DFT results

Formula	Method	Height of Pd relative to the top atomic plane of the clean surface [angstrom]	Pd displacement from the ideal lattice site [angstrom]	Pd–Co NN distance [angstrom]	Pd–Si NN distance [angstrom]	Bader net atomic charge Q(Pd) [e]	Maximum displacement of the host atoms [angstrom]
substitutional Pd at the Si site 4.4 Å below the Co/Si-terminated CoSi(100) surface	rev-vdW-DF2	-4.36	0.06	2.51	2.62	-0.47	0.28